We ran WC on tetragonal TiPt (P4/nmm, tetragonal) and found that its density of states N(E) averaged over approximately E_F ± 0.2 eV is 1.107 states/eV per atom and its mean Fermi velocity ⟨v_F⟩ is 3.241 10⁵ m/s. We ran HSE06 on trigonal TaOsAgO₆ (P312, trigonal) (+2% biaxial strain in the (0001) plane, other dimensions held) and found that its magnetic moment per atom is 0.22 μB/atom. When orthorhombic BaZnCdGa₂ (Imm2, orthorhombic) is calculated with LDA, the density of states N(E) averaged over approximately E_F ± 0.2 eV is 0.399 states/eV per atom. When GeSiO4 (I41md) (+1.5% biaxial strain in the (001) plane) is calculated with BEEF-vdW, the V/N is 9.1 Å³ per atom. When orthorhombic FeBi₂O₆ (Pnnm, orthorhombic) (at 20 GPa) is calculated with r2SCAN, the V/N is 11.6 Å³ per atom. We ran CHGNet 0.3.0 (machine-learned potential) on Mn2Ge (P63/mmc) (+2.25% biaxial strain in the (0001) plane) and found that its elastic strain energy is 9.478 meV/atom and its avg. in-plane stress (+ = tension) is 5.687 GPa. When C6Cl4S4 (P21/c) (+2.4% uniaxial strain along [001], other dimensions held) is calculated with HSE06+D3(BJ), the calculated minimum vertical band gap is 2.032 eV, the m_h* (harmonic average over directions) is 2.657 m_0, the elastic strain energy is 0.304 meV/atom and the longitudinal stress in uniaxial tension (+) or compression (−) is 0.236 GPa. We ran PBEsol on In3PAs2 (I-4m2) and found that its lowest ω_opt(Γ) (< 0 if imaginary) is 49.07 cm⁻¹. We ran r2SCAN on tetragonal MgHg₂ZnTe₄ (P4̄m2, tetragonal) (+1% uniaxial strain along [001], other dimensions held) and found that its m_h* (harmonic average over directions) is 0.157 m_0, its elastic strain energy is 0.556 meV/atom and its longitudinal stress in uniaxial tension (+) or compression (−) is 0.533 GPa. We ran TM on Hf3Ta2VN6 (P3m1) (remark: doubtful) and found that its density of states N(E) averaged over approximately E_F ± 0.4 eV is 0.354 states/eV per atom. When tetragonal BSb (P4₂/mnm, tetragonal) is calculated with PBEsol+D3(BJ), the m_h* (harmonic average over directions) is 0.289 m_0. When orthorhombic Ta₆NbWC₄N₄ (Fmm2, orthorhombic) (-1% uniaxial strain along [010]) is calculated with HSE12, the calculated bandgap energy is 0.00 eV. We ran BLYP on orthorhombic CaNiGe₂ (Cmcm, orthorhombic) and found that its density of states N(E) averaged over approximately E_F ± 0.2 eV is 0.459 states/eV per atom. When trigonal CsRbPdC₂ (P3m1, trigonal) is calculated with PET-OMat-S (machine-learned potential), the G_Hill is 12.03 GPa, the polycrystalline Young's modulus (Hill) is 31.83 GPa, the elastic constant C11 is 32.27 GPa, the elastic constant C12 is 17.87 GPa, the elastic constant C13 is 7.23 GPa and the elastic constant C33 is 199.3 GPa. We ran HSE06 on tetragonal Pb₂Mg₂SeTe₃ (P4̄m2, tetragonal) and found that its V/N is 37.7 Å³ per atom. We ran SCAN on tetragonal Cs₂SI₂Br₄ (I4/mmm, tetragonal) (remark: doubtful) and found that its m_h* (harmonic average over directions) is 0.909 m_0. We ran HSE06+D3 on trigonal Zr₂Sn₂S₅Se₃ (P3m1, trigonal) (at 2 GPa) and found that its lattice parameter a is 3.671 Å, its unit-cell parameter c is 23.32 Å, its calculated density is 4.987 g/cm^3 and its mean nearest-neighbour (NN) spacing is 2.579 Å. When La2FePdGe4 (Amm2) (no spin) is calculated with r2SCAN, the density of states N(E) averaged over approximately E_F ± 0.4 eV is 0.717 states/eV per atom and the energy relative to the ferromagnetically initialized state is 387.5 meV per Fe atom. We ran PBEsol on trigonal MgSnF₆ (P312, trigonal) and found that its static dielectric constant ε_0 is 5.3. We ran PBEsol+DMFT on Re4Fe2PtNi3 (P4mm) and found that its calculated bandgap energy is 0.00 eV. We ran PBEsol on rhombohedral Li₄CuBr₅ (R3m, rhombohedral) (+2% uniaxial strain along [11-20]) and found that its average electron effective mass is 0.33 m_0. When Cd4Pd2GaAl (P-6m2) (+2.4% biaxial strain in the (0001) plane) is calculated with SevenNet-l3i5 (machine-learned potential), the V/N is 19.4 Å³ per atom. When rhombohedral ScInGaCrO₆ (R3, rhombohedral) is calculated with HSE06, the V/N is 10.9 Å³ per atom. We ran PBEsol+DMFT on orthorhombic MnIrBi₃ (Cmmm, orthorhombic) and found that its largest paramagnetic-state d-shell local moment at long times is 3.973 Bohr magnetons and its largest unscreened (instantaneous) d-shell local moment is 4.053 Bohr magnetons. We ran rVV10 on triclinic C₁₀H₁₄N₄O₃ (P1̄, triclinic) and found that its calculated minimum vertical band gap is 2.620 eV. When trigonal Na₂BeGeP₂ (P3m1, trigonal) is calculated with HSE06, the V/N is 19.6 Å³ per atom. We ran PBEsol on hexagonal Fe₃InSn₂ (P6/mmm, hexagonal) (remark: not the ground state) and found that its density of states N(E) averaged over approximately E_F ± 0.2 eV is 0.600 states/eV per atom, its spin polarisation in the vicinity of the Fermi level is -29.84 %, its G_Hill is 67.19 GPa, its polycrystalline Young's modulus (Hill) is 169.6 GPa, its elastic constant C11 is 221.2 GPa and its elastic constant C12 is 93.30 GPa. We ran PBEsol on ferruccite (NaBF₄) (-1.2% uniaxial strain along [001]) and found that its distance from sodium to the furthest atom in its first coordination sphere is 2.576 Å and its average strain perpendicular to the loading direction is 0.198 %. We ran r2SCAN on D022 VAl3 (I4/mmm) (-1% biaxial strain in the (110) plane) and found that its V/N is 14.2 Å³ per atom. When triclinic C₁₄H₁₆Cu₂N₈S₄ (P1̄, triclinic) (at 1.5 GPa) is calculated with r2SCAN+D3(BJ), the lowest ω_opt(Γ) (< 0 if imaginary) is 69.03 cm⁻¹. When monoclinic Ru₄CoIr₇ (C2, monoclinic) (-3.6% uniaxial strain along [010], other dimensions held) is calculated with PBEsol, the density of states N(E) averaged over approximately E_F ± 0.4 eV is 0.929 states/eV per atom, the elastic strain energy is 43.60 meV/atom and the longitudinal stress in uniaxial tension (+) or compression (−) is -30.61 GPa. When cubic MoCd₁₂ (Im3̄, cubic) is calculated with MACE-MPA-0 (machine-learned potential), the V/N is 22.3 Å³ per atom.